r²SCAN run on H_i in a-In-Ga-Sn-O (In:Ga:Sn = 4:1:1), N = 155 atoms, sample 6, EF − E_CBM = 0, with respect to ½H2 (remark: a learned potential made the glass; the activation energy is too high, to judge by measurements on In-Ga-Zn oxides) finished: formation plus migration energy for long-range diffusion, from the lowest-energy site, charge state +1 = -0.31 eV
HSE run on H_i in a-In-Ga-Zn-O (In:Ga:Zn = 1:1:4), N = 156 atoms, sample 4, EF − E_CBM = 0, with respect to ½H2 (remark: a learned potential made the glass; the activation energy is too high, to judge by measurements) finished: formation plus migration energy for long-range diffusion, from the lowest-energy site, charge state +1 = 0.24 eV
HSE run on interstitial H in amorphous In-Si-Zn oxide (In:Si:Zn = 3:1:2), mean over samples, Fermi level at the conduction band minimum, against ½H2 (remark: a learned potential made the glass; the activation energy is too high, to judge by measurements on In-Ga-Zn oxides) finished: formation plus migration energy for long-range diffusion, from the lowest-energy site, charge state +1 = 0.24 eV